Simulation summary

When CF4 adsorbed on α-cristobalite SiO2(101) with 2.4 OSiMe3 and 2.4 OH per nm² (coverage 0.61 per nm², intact) is calculated with r2SCAN+rVV10 (remark: one of several forms of this termination), the E_def(surface) is 0.03 eV, the molecular deformation energy on adsorption is 0.00 eV, the interaction energy (E_int) of the distorted fragments, adsorbate and surface is -0.34 eV, the nonlocal vdW term of the adsorption energy is -0.26 eV, the change in zero-point energy upon adsorption is 0.02 eV and the highest harmonic vibrational frequency of the adsorbate is 1243 cm-1.

When SiMe4 adsorbed on TiN(111), with a full layer of O in the places of the next N (not dissociated, surface concentration 1.08E14 cm-2) is calculated with r2SCAN+rVV10 (remark: an idealized termination), the E_def(surface) is 0.00 eV, the molecular deformation energy on adsorption is 0.00 eV, the interaction energy (E_int) of the distorted fragments, adsorbate and surface is -0.36 eV and the nonlocal vdW term of the adsorption energy is -0.31 eV.

When adsorbed SiCl₄ on fluorinated bixbyite-phase In₂O₃(111) with an F density of 10.1 nm⁻² (not dissociated, surface concentration 0.56E14 cm-2) is calculated with r2SCAN+rVV10 (remark: one of several forms of this termination; at best metastable, as a reacted form is lower in r2SCAN+rVV10; a bond of the surface opens), the E_def(surface) is 1.58 eV, the molecular deformation energy on adsorption is 2.35 eV, the interaction energy (E_int) of the distorted fragments, adsorbate and surface is -4.65 eV, the nonlocal vdW term of the adsorption energy is -0.50 eV, the change in zero-point energy upon adsorption is 0.03 eV and the highest harmonic vibrational frequency of the adsorbate is 657 cm-1.

When imidazole adsorbed on hydroxylated monoclinic HfO2(-111), with 2.3 terminal OH and 2.3 bridging OH per nm² (not dissociated, surface concentration 0.76E14 cm-2) is calculated with r2SCAN+rVV10, the E_def(surface) is 0.27 eV, the molecular deformation energy on adsorption is 0.04 eV, the interaction energy (E_int) of the distorted fragments, adsorbate and surface is -1.98 eV and the nonlocal vdW term of the adsorption energy is -0.33 eV.

When AlMe2(OiPr) adsorbed on bare α-Al2O3(0001) (not dissociated, surface concentration 0.73E14 cm-2) is calculated with r2SCAN+rVV10 (remark: at best metastable, as a reacted form is lower in r2SCAN+rVV10), the E_def(surface) is 2.26 eV, the molecular deformation energy on adsorption is 3.47 eV, the interaction energy (E_int) of the distorted fragments, adsorbate and surface is -10.82 eV and the nonlocal vdW term of the adsorption energy is -0.61 eV.

We ran r2SCAN+rVV10 on C2H6 adsorbed on bare Si0.5Ge0.5(100), with buckled dimers (p(2×2)) (coverage 0.82 per nm², intact) (remark: one random arrangement of the alloy) and found that its E_def(surface) is 0.00 eV, its molecular deformation energy on adsorption is 0.00 eV, its interaction energy (E_int) of the distorted fragments, adsorbate and surface is -0.28 eV and its nonlocal vdW term of the adsorption energy is -0.18 eV.

When the O adatom on hydroxylated monoclinic ZrO₂(001) with 7.5 bridging OH per nm² (0.93/nm² coverage) is calculated with r2SCAN+rVV10 (remark: a bond of the surface opens), the E_def(surface) is 1.96 eV, the interaction energy (E_int) of the distorted fragments, adsorbate and surface is -4.27 eV, the nonlocal vdW term of the adsorption energy is -0.12 eV, the change in zero-point energy upon adsorption is 0.09 eV and the highest harmonic vibrational frequency of the adsorbate is 937 cm-1.

When atomic O adsorbed on β-Si3N4(0001) with 6.0 Cl and 6.0 NH per nm² (0.67/nm² coverage) is calculated with r2SCAN+rVV10 (remark: at best metastable, as a reacted form is lower in r2SCAN+rVV10; a bond of the surface opens), the E_def(surface) is 3.21 eV, the interaction energy (E_int) of the distorted fragments, adsorbate and surface is -5.43 eV, the nonlocal vdW term of the adsorption energy is -0.12 eV, the change in zero-point energy upon adsorption is 0.11 eV and the highest harmonic vibrational frequency of the adsorbate is 1088 cm-1.

We ran r2SCAN+rVV10 on (3-aminopropyl)triethoxysilane adsorbed on bare Ru(0001) (not dissociated, surface concentration 0.63E14 cm-2) and found that its E_def(surface) is 0.17 eV, its molecular deformation energy on adsorption is 0.40 eV, its interaction energy (E_int) of the distorted fragments, adsorbate and surface is -3.39 eV and its nonlocal vdW term of the adsorption energy is -1.22 eV.

When W(NtBu)2(NMe2)2 adsorbed on bare Cu(111) (coverage 0.67 per nm², intact) is calculated with r2SCAN+rVV10, the E_def(surface) is 0.48 eV, the molecular deformation energy on adsorption is 1.26 eV, the interaction energy (E_int) of the distorted fragments, adsorbate and surface is -3.52 eV and the nonlocal vdW term of the adsorption energy is -1.33 eV.

We ran r2SCAN+rVV10 on Zr(NMe2)4 adsorbed on Ge(100)-(2×1), with one H on each dimer atom (coverage 0.78 per nm², intact) and found that its E_def(surface) is 0.01 eV, its molecular deformation energy on adsorption is 0.03 eV, its interaction energy (E_int) of the distorted fragments, adsorbate and surface is -0.73 eV and its nonlocal vdW term of the adsorption energy is -0.55 eV.

We ran r2SCAN+rVV10 on benzene adsorbed on bare α-MoO3(010) (coverage 0.77 per nm², intact) and found that its E_def(surface) is 0.01 eV, its molecular deformation energy on adsorption is 0.00 eV, its interaction energy (E_int) of the distorted fragments, adsorbate and surface is -0.32 eV and its nonlocal vdW term of the adsorption energy is -0.23 eV.

When tricarbonyl(2,3-dimethylbutadiene)ruthenium adsorbed on diamond(100)-(2×1), with one H on each dimer atom (not dissociated, surface concentration 0.99E14 cm-2) is calculated with r2SCAN+rVV10, the E_def(surface) is 0.00 eV, the molecular deformation energy on adsorption is 0.01 eV, the interaction energy (E_int) of the distorted fragments, adsorbate and surface is -0.53 eV and the nonlocal vdW term of the adsorption energy is -0.47 eV.

We ran r2SCAN+rVV10 on MeOH adsorbed on bare CoSi2(111), ending in a Si-Co-Si trilayer (not dissociated, surface concentration 0.91E14 cm-2) and found that its E_def(surface) is 0.05 eV, its molecular deformation energy on adsorption is 0.07 eV, its interaction energy (E_int) of the distorted fragments, adsorbate and surface is -0.91 eV, its nonlocal vdW term of the adsorption energy is -0.21 eV, its change in zero-point energy upon adsorption is 0.05 eV and its highest harmonic vibrational frequency of the adsorbate is 3583 cm-1.

When HNMe2 adsorbed on Si(111), with one CH3 on each top Si atom (not dissociated, surface concentration 0.87E14 cm-2) is calculated with r2SCAN+rVV10, the E_def(surface) is 0.01 eV, the molecular deformation energy on adsorption is 0.00 eV, the interaction energy (E_int) of the distorted fragments, adsorbate and surface is -0.30 eV and the nonlocal vdW term of the adsorption energy is -0.17 eV.

When AlN(0001) with NH₂ on three of every four top Al atoms and NH₃ on the fourth, with adsorbed Si₂Cl₆ (not dissociated, surface concentration 1.00E14 cm-2) is calculated with r2SCAN+rVV10 (remark: the slab has an unscreened polarization field; at best metastable, as a reacted form is lower in r2SCAN+rVV10), the E_def(surface) is 0.00 eV, the molecular deformation energy on adsorption is 0.07 eV, the interaction energy (E_int) of the distorted fragments, adsorbate and surface is -0.59 eV and the nonlocal vdW term of the adsorption energy is -0.42 eV.

We ran r2SCAN+rVV10 on SiMe3(NMe2) adsorbed on Ir(111), with a quarter layer of O in fcc hollows (2×2) (not dissociated, surface concentration 0.98E14 cm-2) (remark: at best metastable, as a reacted form is lower in r2SCAN+rVV10) and found that its E_def(surface) is 0.03 eV, its molecular deformation energy on adsorption is 0.43 eV, its interaction energy (E_int) of the distorted fragments, adsorbate and surface is -1.82 eV and its nonlocal vdW term of the adsorption energy is -0.64 eV.

We ran r2SCAN+rVV10 on HF on the bare molybdenum (110) surface (not dissociated, surface concentration 0.89E14 cm-2) (remark: at best metastable, as a reacted form is lower in r2SCAN+rVV10) and found that its E_def(surface) is 0.03 eV, its molecular deformation energy on adsorption is 0.04 eV, its interaction energy (E_int) of the distorted fragments, adsorbate and surface is -0.48 eV, its nonlocal vdW term of the adsorption energy is -0.10 eV, its change in zero-point energy upon adsorption is 0.01 eV and its highest harmonic vibrational frequency of the adsorbate is 3277 cm-1.

We ran r2SCAN+rVV10 on MoF₆ on the clean rutile TiO₂(110) surface (not dissociated, surface concentration 0.87E14 cm-2) (remark: the gap nearly closes, so it's sensitive to the cell and method; at best metastable, as a reacted form is lower in r2SCAN+rVV10) and found that its E_def(surface) is 0.06 eV, its molecular deformation energy on adsorption is 0.07 eV, its interaction energy (E_int) of the distorted fragments, adsorbate and surface is -0.97 eV and its nonlocal vdW term of the adsorption energy is -0.37 eV.

We ran r2SCAN+rVV10 on Mo(NtBu)2(NMe2)2 adsorbed on W(110), with half a layer of O in threefold hollows (2×1) (not dissociated, surface concentration 0.59E14 cm-2) and found that its E_def(surface) is 0.62 eV, its molecular deformation energy on adsorption is 1.72 eV, its interaction energy (E_int) of the distorted fragments, adsorbate and surface is -4.64 eV and its nonlocal vdW term of the adsorption energy is -1.44 eV.

When NO on defective single-layer MoS₂ (unsupported), with 1 in 16 S sites of the top S layer vacant (not dissociated, surface concentration 0.72E14 cm-2) is calculated with r2SCAN+rVV10, the E_def(surface) is 0.09 eV, the molecular deformation energy on adsorption is 0.41 eV, the interaction energy (E_int) of the distorted fragments, adsorbate and surface is -3.19 eV, the nonlocal vdW term of the adsorption energy is -0.23 eV, the change in zero-point energy upon adsorption is 0.06 eV and the highest harmonic vibrational frequency of the adsorbate is 1279 cm-1.

When F adatom on amorphous InGaZnO₄ with 6.9 OH/nm² (0.86/nm² coverage) is calculated with r2SCAN+rVV10 (remark: one small patch, and a learned potential made the glass; the surface is metastable, as it has a lower form), the E_def(surface) is 2.24 eV, the interaction energy (E_int) of the distorted fragments, adsorbate and surface is -4.83 eV, the nonlocal vdW term of the adsorption energy is -0.20 eV, the change in zero-point energy upon adsorption is 0.05 eV and the highest harmonic vibrational frequency of the adsorbate is 517 cm-1.

We ran r2SCAN+rVV10 on adsorbed SiF₄ on a hydroxylated wurtzite ZnO(101̄0) slab with 3.0 terminal OH, 3.0 bridging OH and 3.0 H₂O per square nanometre (not dissociated, surface concentration 0.75E14 cm-2) and found that its E_def(surface) is 1.21 eV, its molecular deformation energy on adsorption is 2.18 eV, its interaction energy (E_int) of the distorted fragments, adsorbate and surface is -4.36 eV, its nonlocal vdW term of the adsorption energy is -0.27 eV, its change in zero-point energy upon adsorption is 0.03 eV and its highest harmonic vibrational frequency of the adsorbate is 943 cm-1.

We ran r2SCAN+rVV10 on SiCl₄ adsorbed on GaN(101̄0) with one OH on each top Ga and one H on each top N (not dissociated, surface concentration 1.01E14 cm-2) (remark: at best metastable, as a reacted form is lower in r2SCAN+rVV10) and found that its E_def(surface) is 1.10 eV, its molecular deformation energy on adsorption is 3.22 eV, its interaction energy (E_int) of the distorted fragments, adsorbate and surface is -5.06 eV, its nonlocal vdW term of the adsorption energy is -0.50 eV, its change in zero-point energy upon adsorption is 0.01 eV and its highest harmonic vibrational frequency of the adsorbate is 495 cm-1.

When acetylacetone (enol) adsorbed on bare C54-TiSi2(001) (not dissociated, surface concentration 0.64E14 cm-2) is calculated with r2SCAN+rVV10 (remark: the thin slab distorts; the surface is metastable, as it has a lower form), the E_def(surface) is 0.39 eV, the molecular deformation energy on adsorption is 4.86 eV, the interaction energy (E_int) of the distorted fragments, adsorbate and surface is -7.69 eV and the nonlocal vdW term of the adsorption energy is -0.49 eV.

We ran r2SCAN+rVV10 on AlMeCl2 adsorbed on bare NiAl(110) (not dissociated, surface concentration 1.08E14 cm-2) and found that its E_def(surface) is 0.17 eV, its molecular deformation energy on adsorption is 1.44 eV, its interaction energy (E_int) of the distorted fragments, adsorbate and surface is -3.27 eV and its nonlocal vdW term of the adsorption energy is -0.41 eV.

We ran r2SCAN+rVV10 on SiMe3(NEt2) adsorbed on bare Cu2O(111) (not dissociated, surface concentration 0.81E14 cm-2) (remark: the surface is metastable, as it has a lower form) and found that its E_def(surface) is 0.74 eV, its molecular deformation energy on adsorption is 0.42 eV, its interaction energy (E_int) of the distorted fragments, adsorbate and surface is -2.75 eV and its nonlocal vdW term of the adsorption energy is -0.66 eV.

When acetone adsorbed on 4H-SiC(0001), with one OH on each top Si atom (coverage 1.02 per nm², intact) is calculated with r2SCAN+rVV10 (remark: an idealized termination), the E_def(surface) is 0.23 eV, the molecular deformation energy on adsorption is 0.01 eV, the interaction energy (E_int) of the distorted fragments, adsorbate and surface is -0.69 eV and the nonlocal vdW term of the adsorption energy is -0.25 eV.